Q: What does PET-OMAD-S (machine-learned potential) give for tetragonal In₄PAs₂Sb in #115 (remark: without LO-TO splitting)?
A: The highest-frequency Γ mode without LO–TO splitting is 291 1/cm.

Q: What does PBEsol give for LaInOSe2 in Aem2 (remark: without LO-TO splitting)?
A: The highest-frequency Γ mode without LO–TO splitting is 452 1/cm.

Task: estimate the MACE-MPA-0 (machine-learned potential) result for monoclinic Al₂Ga₃As₃P₂ in #8 ([001]–[010] shear strain: +2.25%) (remark: without LO-TO splitting).
Answer: highest-frequency Γ mode without LO–TO splitting 410 1/cm

Q: What does PET-OMAD-S (machine-learned potential) give for trigonal CdHgSTe in #156 (remark: without LO-TO splitting)?
A: The highest-frequency Γ mode without LO–TO splitting is 237 1/cm.

Task: estimate the PBEsol result for orthorhombic Ga₄NAs₃ in #25 (at the lattice parameters of Ga₄NP₃) (remark: without LO-TO splitting).
Answer: highest-frequency Γ mode without LO–TO splitting 587 1/cm

Task: estimate the SevenNet-0 (machine-learned potential) result for tetragonal Ga₃Ni₂Co in #123 (pressure: 6 GPa) (remark: without LO-TO splitting).
Answer: highest-frequency Γ mode without LO–TO splitting 239 1/cm

Q: What does HSE06 give for tetragonal BaSe₂S in #113 (-3% strain along the [100] axis, no transverse cell relaxation) (remark: without LO-TO splitting)?
A: The highest-frequency Γ mode without LO–TO splitting is 396 1/cm.

Task: estimate the r²SCAN+D3(BJ) result for monoclinic TiZr₃P₂Te₄ in #6 (at the lattice parameters of Zr₃TiP₂Se₄) (remark: without LO-TO splitting).
Answer: highest-frequency Γ mode without LO–TO splitting 410 1/cm

Q: What does r²SCAN give for orthorhombic InBiPb₂S₅ in #36 (remark: without LO-TO splitting)?
A: The highest-frequency Γ mode without LO–TO splitting is 347 1/cm.

Task: estimate the r²SCAN result for Y6In3PN2 in C2/m (on the lattice of Sc6In3PN2) (remark: without LO-TO splitting).
Answer: highest-frequency Γ mode without LO–TO splitting 496 1/cm

Task: estimate the MACE-MPA-0 (machine-learned potential) result for Heusler InPd₂Mn (under biaxial strain of +1.5% in the (001) plane, other dimensions fixed) (remark: without LO-TO splitting).
Answer: highest-frequency Γ mode without LO–TO splitting 148 1/cm

Task: estimate the r²SCAN result for FeB-type HfSi (pressure: 5 GPa) (remark: without LO-TO splitting).
Answer: highest-frequency Γ mode without LO–TO splitting 432 1/cm

Task: estimate the PBEsol result for cubic Rh₃Nb in #221 (under biaxial strain of -3% in the (111) plane, other dimensions fixed) (remark: without LO-TO splitting).
Answer: highest-frequency Γ mode without LO–TO splitting 276 1/cm

Q: What does r²SCAN give for rhombohedral B₂NP in #160 (biaxial ε∥ = +3%, (10-10) plane) (remark: without LO-TO splitting)?
A: The highest-frequency Γ mode without LO–TO splitting is 931 1/cm.

Q: What does HSE06 give for orthorhombic Bi₂Sr₂O₇ in #74 (-1.6% [001] uniaxial strain) (remark: without LO-TO splitting)?
A: The highest-frequency Γ mode without LO–TO splitting is 713 1/cm.

Q: What does PET-OMat-S (machine-learned potential) give for VAu7 in Fm-3m (on the lattice of VRh7) (remark: without LO-TO splitting)?
A: The highest-frequency Γ mode without LO–TO splitting is 275 1/cm.